DFT results

* intermetallic TaNi6In in P4/mmm: r2SCAN bulk modulus 204 GPa
* Nd2MgNiO6 (neodymium magnesium nickel oxide) in P21/c: r2SCAN+U bulk modulus 160 GPa
* intermetallic Ni7Be in Fm-3m: r2SCAN bulk modulus 212 GPa
* CuAu-ordered GaSb0.5As0.5 in P-4m2: r2SCAN+rVV10 bulk modulus 64 GPa
* Cu2MgSiTeSe3 in Cm: r2SCAN bulk modulus 62 GPa
* AgMg2AlS4 (silver magnesium aluminum sulfide) in Pmn21: r2SCAN+rVV10 bulk modulus 66 GPa
* Zn2Ni3O8 (zinc nickel oxide) in C2/m: r2SCAN+U bulk modulus 172 GPa
* Sc5P4S in I4/m: r2SCAN bulk modulus 104 GPa
* Sm2O2(CN2) in P-3m1: r2SCAN bulk modulus 123 GPa
* Y12Ni6Zn in Im-3: r2SCAN bulk modulus 56 GPa
* intermetallic MgIr6Al5 in Immm: r2SCAN bulk modulus 237 GPa
* intermetallic Sc4FeAl3 in Im-3m: r2SCAN bulk modulus 78 GPa